Computed values

| formula | space group | system | method | remark | ¹⁷O hyperfine coupling (Axx + Ayy + Azz)/3 [MHz] | ¹⁷O dipolar hyperfine coupling T (A∥ = a_iso + 2T) [MHz] | quadrupolar coupling constant χ of oxygen-17 [MHz] | Voronoi spin population of the atom [electrons] |
|---|---|---|---|---|---|---|---|---|
| HfO2 | Pca21 | La on Hf's site next to La on Hf's site, charge -1, spin 1/2, about C1 symmetry, nucleus: O with 3 Hf at 2.07 to 2.14 Å, 2.68 Å from the atom with the most spin | DD-PBE0 on HSE06 geometries | this charge is never the stable one; the defect's images may have set the spin's place; the electron may be partly the host's own | -5.25 | -6.09 | 1.21 | 0.034 |